We ran HSE06 on Cu2MnI4 (Fmm2) (on the lattice of Cu2CoI4) and found that its calculated bandgap energy is 3.31 eV. We ran SCAN+rVV10 on ordered Mg0.2Cd0.4Zn0.4O (I-4m2) and found that its calculated E_g (direct) is 0.735 eV. We ran r2SCAN on Y2BaS2 (I4/mmm) and found that its formation energy from the elements is -1.54 eV atom⁻¹. We ran HSE06 on ordered Cd0.25Zn0.75Te (I-42m) and found that its V/N is 30.5 Å³/atom.